First-principles data

According to HSE06 on r2SCAN geometries, a Ga atom (neighbours O at 1.84, 1.88, 1.99, 1.99 and 2.05 Å; nearest metal Ga at 2.78 Å; 4.8 Å from the defect) at an O vacancy (charge +1; the missing O was bonded to 3 Ga; nearest metals Ga at 1.8 Å, Ga at 1.8 Å, Ga at 2.0 Å, Ga at 3.3 Å and Ga at 3.5 Å) in amorphous In-Ga oxide (In:Ga = 1:5) (remark: not checked against measurements; a learned potential made the glass; this method's Ga and In couplings were 30 to 70% too small in two measured radicals; the isotropic part lacks core polarization; this form is never the stable one in HSE06) has an A_iso(⁶⁹Ga) of 39.4 MHz, a ⁶⁹Ga principal hyperfine coupling (smallest in magnitude) of 36.4 MHz, a principal value of A(⁶⁹Ga) with the second-largest magnitude of 36.6 MHz and a ⁶⁹Ga hyperfine coupling Azz (largest-magnitude principal value) of 45.2 MHz.
According to r2SCAN, a Ga atom (neighbours O at 1.86, 1.89, 1.90 and 1.95 Å; nearest metal Ga at 2.90 Å; 2.39 Å from the defect) at an O vacancy holding one H (charge 0; as H on metal; the missing O was bonded to 1 In and 3 Ga; nearest metals Ga at 1.8 Å, Ga at 2.0 Å, Ga at 2.4 Å, In at 2.5 Å and Ga at 3.3 Å) in amorphous multicomponent oxide with In, Ga and Zn cations in a mole ratio of 1:4:1 (remark: not checked against measurements; a learned potential made the glass; this method's Ga and In couplings were 30 to 70% too small in two measured radicals; the isotropic part lacks core polarization; this form is never the stable one in HSE06) has an A_iso(⁶⁹Ga) of 322 MHz, a ⁶⁹Ga principal hyperfine coupling (smallest in magnitude) of 295 MHz, a principal value of A(⁶⁹Ga) with the second-largest magnitude of 300 MHz and a ⁶⁹Ga hyperfine coupling Azz (largest-magnitude principal value) of 372 MHz.
According to HSE06 on r2SCAN geometries, a Ga atom (neighbours O at 1.85, 1.85 and 1.88 Å; nearest metal Zn at 2.79 Å; 1.74 Å from the defect) with the most spin in its sphere at an O vacancy (charge +1; the missing O was bonded to 1 Ga and 2 Zn; nearest metals Zn at 1.7 Å, Ga at 1.7 Å, Zn at 2.3 Å, Zn at 2.6 Å and Ga at 3.3 Å) in amorphous In-Ga-Zn oxide (In:Ga:Zn = 1:3:6) (remark: not checked against measurements; a learned potential made the glass; this method's Ga and In couplings were 30 to 70% too small in two measured radicals; the isotropic part lacks core polarization; this form is never the stable one in HSE06) has an A_iso(⁶⁹Ga) of 1542 MHz, a ⁶⁹Ga principal hyperfine coupling (smallest in magnitude) of 1471 MHz, a principal value of A(⁶⁹Ga) with the second-largest magnitude of 1473 MHz and a ⁶⁹Ga hyperfine coupling Azz (largest-magnitude principal value) of 1680 MHz.
According to r2SCAN, a Ga atom (neighbours O at 1.80, 1.83 and 1.84 Å; nearest metal Ga at 2.51 Å; 4.83 Å from the defect) with the most spin in its sphere at an O vacancy holding one H (charge 0; as H on metal; the missing O was bonded to 3 Ga; nearest metals Ga at 1.7 Å, Ga at 1.8 Å, Ga at 2.4 Å, Ga at 3.4 Å and Ga at 3.7 Å) in non-crystalline Ga-Zn oxide of metal composition Ga:Zn = 5:1 (remark: not checked against measurements; a learned potential made the glass; this method's Ga and In couplings were 30 to 70% too small in two measured radicals; the isotropic part lacks core polarization; this form is never the stable one in HSE06) has an A_iso(⁶⁹Ga) of 1101 MHz, a ⁶⁹Ga principal hyperfine coupling (smallest in magnitude) of 1024 MHz, a principal value of A(⁶⁹Ga) with the second-largest magnitude of 1026 MHz and a ⁶⁹Ga hyperfine coupling Azz (largest-magnitude principal value) of 1254 MHz.
According to LAK on r2SCAN geometries, a Ga atom (neighbours O at 1.84, 1.85 and 1.87 Å; nearest metal Zn at 2.91 Å; 1.74 Å from the defect) with the most spin in its sphere at an O vacancy (charge +1; the missing O was bonded to 1 Ga and 3 Zn; nearest metals Ga at 1.7 Å, Zn at 1.9 Å, Zn at 2.5 Å, Zn at 2.7 Å and Ga at 3.2 Å) in non-crystalline Ga-Zn oxide of metal composition Ga:Zn = 1:5 (remark: not checked against measurements; a learned potential made the glass; the isotropic part lacks core polarization; this form is never the stable one in HSE06) has an A_iso(⁶⁹Ga) of 2098 MHz, a ⁶⁹Ga principal hyperfine coupling (smallest in magnitude) of 2024 MHz, a principal value of A(⁶⁹Ga) with the second-largest magnitude of 2025 MHz and a ⁶⁹Ga hyperfine coupling Azz (largest-magnitude principal value) of 2244 MHz.
At the HSE06 on r2SCAN geometries level, a Ga atom (neighbours O at 1.83, 1.83, 1.84 and 1.86 Å; nearest metal In at 2.98 Å; 3.48 Å from the defect) at interstitial H (charge 0; as H on metal; nearest metals Zn at 1.6 Å, Ga at 3.5 Å, Ga at 4.1 Å, Ga at 4.2 Å and In at 4.4 Å) in low-density a-InGaZnO4 model with ρ = 4.75 g·cm⁻³ (remark: a learned potential made the glass; this method's Ga and In couplings were 30 to 70% too small in two measured radicals; the isotropic part lacks core polarization; this form is never the stable one in HSE06) shows an A_iso(⁶⁹Ga) of -30.0 MHz, a ⁶⁹Ga principal hyperfine coupling (smallest in magnitude) of -27.9 MHz, a principal value of A(⁶⁹Ga) with the second-largest magnitude of -30.8 MHz and a ⁶⁹Ga hyperfine coupling Azz (largest-magnitude principal value) of -31.2 MHz.
At the LAK on r2SCAN geometries level, a Ga atom (neighbours O at 1.80, 1.85 and 1.88 Å; nearest metal Ga at 2.73 Å; 1.9 Å from the defect) at an O vacancy (charge +1; the missing O was bonded to 2 In and 2 Ga; nearest metals Ga at 1.8 Å, Ga at 1.9 Å, In at 2.2 Å, In at 2.4 Å and Ga at 3.5 Å) in amorphous In-Ga-Zn oxide (In:Ga:Zn = 3:2:1) (remark: not checked against measurements; a learned potential made the glass; the isotropic part lacks core polarization; this form is never the stable one in HSE06) shows an A_iso(⁶⁹Ga) of 454 MHz, a ⁶⁹Ga principal hyperfine coupling (smallest in magnitude) of 398 MHz, a principal value of A(⁶⁹Ga) with the second-largest magnitude of 407 MHz and a ⁶⁹Ga hyperfine coupling Azz (largest-magnitude principal value) of 556 MHz.
According to LAK on r2SCAN geometries, a Ga atom (neighbours O at 1.84, 1.84, 1.86 and 1.89 Å; nearest metal Ga at 3.04 Å; 4.73 Å from the defect) at an O vacancy (charge +1; the missing O was bonded to 2 Ga and 1 Zn; nearest metals Ga at 1.9 Å, Ga at 1.9 Å, Ga at 3.5 Å, Ga at 3.6 Å and Zn at 3.6 Å) in non-crystalline Ga-Zn oxide of metal composition Ga:Zn = 1:1 (remark: not checked against measurements; a learned potential made the glass; the structure isn't a minimum in HSE06; the isotropic part lacks core polarization; this form is never the stable one in HSE06) has an A_iso(⁶⁹Ga) of 49.3 MHz, a ⁶⁹Ga principal hyperfine coupling (smallest in magnitude) of 45.6 MHz, a principal value of A(⁶⁹Ga) with the second-largest magnitude of 45.7 MHz and a ⁶⁹Ga hyperfine coupling Azz (largest-magnitude principal value) of 56.6 MHz.
At the LAK on r2SCAN geometries level, a Ga atom (neighbours O at 1.84, 1.86 and 1.86 Å; nearest metal Ga at 2.85 Å; 1.84 Å from the defect) with the most spin in its sphere at an O vacancy holding one H (charge 0; as H on metal; the missing O was bonded to 3 Ga; nearest metals Ga at 1.8 Å, Ga at 1.8 Å, Ga at 2.0 Å, Ga at 3.5 Å and Zn at 3.5 Å) in amorphous multicomponent oxide with In, Ga and Zn cations in a mole ratio of 1:3:2 (remark: not checked against measurements; a learned potential made the glass; it may ionize in a larger cell; the isotropic part lacks core polarization; this form is never the stable one in HSE06) shows an A_iso(⁶⁹Ga) of 1580 MHz, a ⁶⁹Ga principal hyperfine coupling (smallest in magnitude) of 1519 MHz, a principal value of A(⁶⁹Ga) with the second-largest magnitude of 1522 MHz and a ⁶⁹Ga hyperfine coupling Azz (largest-magnitude principal value) of 1698 MHz.
According to LAK on r2SCAN geometries, a Ga atom (neighbours O at 1.83, 1.84 and 1.87 Å; H at 1.98 Å; nearest metal Ga at 2.92 Å; 1.98 Å from the defect) with the most spin in its sphere at an O vacancy holding two H (charge +1; as H2; the missing O was bonded to 3 Ga; nearest metals Ga at 1.8 Å, Ga at 2.2 Å, Ga at 2.3 Å, Ga at 3.3 Å and In at 3.4 Å) in amorphous In-Ga oxide (In:Ga = 1:1) (remark: not checked against measurements; a learned potential made the glass; it may ionize in a larger cell; the isotropic part lacks core polarization; this form is never the stable one in HSE06) has an A_iso(⁶⁹Ga) of 1315 MHz, a ⁶⁹Ga principal hyperfine coupling (smallest in magnitude) of 1260 MHz, a principal value of A(⁶⁹Ga) with the second-largest magnitude of 1262 MHz and a ⁶⁹Ga hyperfine coupling Azz (largest-magnitude principal value) of 1422 MHz.
At the r2SCAN level, a Ga atom (neighbours O at 1.83, 1.84, 1.86 and 1.86 Å; nearest metal Ga at 2.93 Å; 4.06 Å from the defect) at an O vacancy (charge +1; the missing O was bonded to 3 Ga; nearest metals Ga at 1.9 Å, Ga at 2.4 Å, Ga at 3.0 Å, Ga at 3.2 Å and Ga at 3.7 Å) in amorphous Ga2O3 (remark: not checked against measurements; a learned potential made the glass; this method's Ga and In couplings were 30 to 70% too small in two measured radicals; the isotropic part lacks core polarization; this form is never the stable one in HSE06) shows an A_iso(⁶⁹Ga) of 49.3 MHz, a ⁶⁹Ga principal hyperfine coupling (smallest in magnitude) of 46.5 MHz, a principal value of A(⁶⁹Ga) with the second-largest magnitude of 47.4 MHz and a ⁶⁹Ga hyperfine coupling Azz (largest-magnitude principal value) of 54.1 MHz.
According to LAK on r2SCAN geometries, a Ga atom (neighbours O at 1.84, 1.85, 1.88 and 1.90 Å; nearest metal Ga at 3.19 Å; 4.5 Å from the defect) at an O vacancy (charge +1; the missing O was bonded to 2 Ga and 1 Zn; nearest metals Ga at 1.5 Å, Zn at 2.3 Å, Ga at 2.4 Å, Ga at 3.0 Å and Ga at 3.1 Å) in non-crystalline Ga-Zn oxide of metal composition Ga:Zn = 2:1 (remark: not checked against measurements; a learned potential made the glass; the isotropic part lacks core polarization; this form is never the stable one in HSE06) has an A_iso(⁶⁹Ga) of 56.1 MHz, a ⁶⁹Ga principal hyperfine coupling (smallest in magnitude) of 53.0 MHz, a principal value of A(⁶⁹Ga) with the second-largest magnitude of 53.2 MHz and a ⁶⁹Ga hyperfine coupling Azz (largest-magnitude principal value) of 62.1 MHz.
According to r2SCAN, a Ga atom (neighbours O at 1.81, 1.81 and 1.89 Å; nearest metal Zn at 3.01 Å; 1.77 Å from the defect) with the most spin in its sphere at an O vacancy (charge +1; the missing O was bonded to 1 In, 1 Ga and 1 Zn; nearest metals Ga at 1.8 Å, Zn at 1.9 Å, In at 2.4 Å, Zn at 3.3 Å and Zn at 3.4 Å) in amorphous multicomponent oxide with In, Ga and Zn cations in a mole ratio of 2:1:2 (remark: not checked against measurements; a learned potential made the glass; this method's Ga and In couplings were 30 to 70% too small in two measured radicals; the isotropic part lacks core polarization; this form is never the stable one in HSE06) has an A_iso(⁶⁹Ga) of 721 MHz, a ⁶⁹Ga principal hyperfine coupling (smallest in magnitude) of 669 MHz, a principal value of A(⁶⁹Ga) with the second-largest magnitude of 674 MHz and a ⁶⁹Ga hyperfine coupling Azz (largest-magnitude principal value) of 819 MHz.
According to LAK on r2SCAN geometries, the metal with the most spin at an O vacancy (charge +1) in amorphous multicomponent oxide with In, Ga and Zn cations in a mole ratio of 1:2:1 (remark: not checked against measurements; a learned potential made the glass; the isotropic part lacks core polarization; such forms are almost never the stable ones; some sites aren't minima in HSE06) has an isotropic ⁶⁹Ga hyperfine coupling (mean over 24 sites where that is Ga) of 2119 MHz, an isotropic ⁶⁹Ga hyperfine coupling (lowest of 24 sites where that is Ga) of 739 MHz, an isotropic ⁶⁹Ga hyperfine coupling (highest of 24 sites where that is Ga) of 3916 MHz and a scatter (1σ) of the isotropic ⁶⁹Ga hyperfine coupling (over 24 sites where that is Ga) of 1012 MHz.